compound & space group & case & method & computed energy band gap [eV] & experiment \\
\hline
NiRh$_2$ & Immm, No. 71 & using the IrRh$_2$ cell parameters & HSE12s & 0.00 & - \\
ordered ZnSn$_{0.5}$Si$_{0.5}$As$_2$ & I$\bar{4}$2m, No. 121 & - & HSE06 & 0.74 & - \\
SrAg$_2$Te$_2$ & P$\bar{3}$m1, No. 164 & - & HSE06 & 1.72 & - \\
Zn2P & C2/m & - & PBEsol & 0.00 & - \\
InAl$_4$As$_4$Bi & R3m, No. 160 & - & HSEsol & 0.49 & - \\
Ag3Cu & P63/mmc & - & r2SCAN & 0.00 & - \\
calcium titanium trioxide (CaTiO$_3$) & R$\bar{3}$, No. 148 & - & r2SCAN & 4.15 & CaTiO3 (perovskite): band gap 3.5 eV (approximate value) \\
AlB2-type VB2 & P6/mmm & +3% uniaxial strain along [0001], other dimensions held & HSE06 & 0.00 & unstrained VB2 (P6/mmm): band gap 0 eV (a metal, no gap) \\
InAl$_2$P$_3$ & Pmn2$_1$, No. 31 & - & PBEsol0 & 2.47 & - \\
rutile tin(IV) oxide & P4$_2$/mnm, No. 136 & +3.6% (110) biaxial strain, out-of-plane dimension fixed & HSE06 & 1.91 & unstrained SnO2 (rutile, P42/mnm): band gap 3.59 eV \\
Ta$_2$VRu$_3$Co$_3$Pt$_3$ & P$\bar{1}$, No. 2 & - & HSEsol & 0.00 & - \\
ZrPbS3Se & Cmc21 & - & HSE06+D3(BJ) & 1.25 & - \\